{"compound": "amorphous indium gallium zinc oxide with an atomic ratio of In:Ga:Zn = 1:4:1", "system": "O atom (bonded to 1 In and 2 Ga; 3.42 Å from the defect) at interstitial H (charge -1; as H on metal; nearest metals Ga at 1.7 Å, Zn at 1.9 Å, Zn at 2.6 Å, Ga at 3.1 Å and Ga at 3.3 Å)", "method": "DFT (r2SCAN)", "remark": "not checked against measurements; a learned potential made the glass; usually not the lowest form at this charge; without the cell's charged background, about 0.2 eV higher per unit of positive charge; with the core hole its sign may differ", "O 1s BE shift (initial state only) vs. mean O BE of the defect-free film [eV]": 0.42, "initial-state ΔBE(O 1s) vs. the same atom without the defect [eV]": 0.22}
{"compound": "amorphous Ga-Zn mixed oxide with a molar Ga-to-Zn ratio of 1:1", "system": "O atom (bonded to 1 Ga and 3 Zn; 3.82 Å from the defect) at an O vacancy (charge +2; the missing O was bonded to 1 Ga and 2 Zn; nearest metals Zn at 1.9 Å, Ga at 2.4 Å, Zn at 2.4 Å, Ga at 2.7 Å and Zn at 2.8 Å)", "method": "DFT (r2SCAN)", "remark": "not checked against measurements; a learned potential made the glass; without the cell's charged background, about 0.2 eV higher per unit of positive charge; with the core hole its sign may differ", "O 1s BE shift (initial state only) vs. mean O BE of the defect-free film [eV]": 0.41, "initial-state ΔBE(O 1s) vs. the same atom without the defect [eV]": -0.19}